DFT results

[r2SCAN+rVV10] pristine tungsten (110) substrate, surface W atom (bonded to 10 W, and to Cl of the adsorbate; level with the adsorbate-free surface's top heavy atom; one of 2 alike) beside reacted MoO2Cl2 (split into ClMoO2 (on W) and Cl (on W)), at a coverage of 0.88/nm² (remark: other products may be lower): length of the shortest tungsten–tungsten bond = 2.67 Å, upper end of the W–W bond-length range = 3.18 Å, surface–adsorbate W–Cl bond length = 2.50 Å